DFT results

formula	space group	theory	remark	ballistic-limit conductance per cross-sectional area, current crossing the (001) plane [×10¹⁵ S/m²]	ballistic-limit conductance per cross-sectional area, current crossing the (100) plane [×10¹⁵ S/m²]	ballistic-limit conductance per cross-sectional area, current crossing the (010) plane [×10¹⁵ S/m²]	ballistic-limit conductance per cross-sectional area, current crossing the (110) plane [×10¹⁵ S/m²]	ballistic-limit conductance per cross-sectional area, current crossing the (101) plane [×10¹⁵ S/m²]	ballistic-limit conductance per cross-sectional area, current crossing the (011) plane [×10¹⁵ S/m²]
β-MoB	No. 63	r2SCAN+SOC	not checked against measurements	1.22	0.895	0.972	0.915	1.04	1.18